{"compound": "clean Co(0001) surface", "system": "surface Co atom (bonded to 9 Co, and to Cl of the adsorbate; 0.1 Å above the adsorbate-free surface's top heavy atom; one of 4 alike) beside intact adsorbed TaCl5, adsorbed at a surface density of 1.19 × 10¹⁴ per cm²", "method": "r2SCAN ΔSCF on r2SCAN+rVV10 geometries", "remark": "its lab check passed, but had no case like this; its calibration, in a metal, may not carry over; about the mean of a spin-split line", "Co 2p3/2 BE (vs. EF, one-point calibration to experiment) [eV]": 778.23}